DFT results

Compound, Symmetry, Case, Theory, Remark, Result
O vacancy with added H near the HfO2/Si(001) interface, -, "0.3 Å into the amorphous HfO2 from interface 1, the upper (001) face of Si against HfO2", HSE06, one site in one model; one charge is only metastable; the passivant doesn't stay bonded at the defect; the defect moves or rebonds away from this site; includes a wider rearrangement of the stack; this method missed its lab check, "trap energy ET − EV for the +3/+2 transition, referenced to the Si valence band 1.29 eV"
N on O's site in amorphous InGaZnO4, -, "at an O site originally bonded to Ga at 1.86 Å, Zn at 1.97 Å, In at 2.21 Å", HSE06 (relaxed in HSE06), "a learned potential made the glass; not checked against measurements, and a related check on crystals missed; one site in one model", charge-state transition level (+/0) under the CBM 0.46 eV; charge-state transition level (0/-) under the CBM 1.00 eV; charge-state transition level (+/-) referenced to the VBM 2.00 eV; charge-state transition level (+/0) referenced to the VBM 2.27 eV; charge-state transition level (0/-) referenced to the VBM 1.73 eV
Cu, "Fm-3m, No. 225", Cl–vacancy complex, r2SCAN+rVV10 on rescaled r2SCAN geometries, "not checked against measurements; the small cell strains the interstitial, raising its energy", log10 of the vacancy concentration per host atom required to trap 50% of the Cl at 100 °C -52.6; log10 of the vacancy concentration per host atom required to trap 50% of the Cl at 400 °C -29.8; log10 of the vacancy concentration per host atom required to trap 50% of the Cl at 800 °C -19.2
bixbyite In2O3, -, "Ga_In, charge +1, spin 1/2, on the In site with 6 O at a mean 2.18 Å, about C1 symmetry, nucleus: Ga with 6 O at 1.97 to 2.13 Å, part of the defect, 2.13 Å from the atom with the most spin", r2SCAN on HSE06 geometries, -, ⁶⁹Ga quadrupolar coupling constant CQ 13.0 MHz; ∫(ρ↑ − ρ↓) dV over the atom's Voronoi cell -0.007 electrons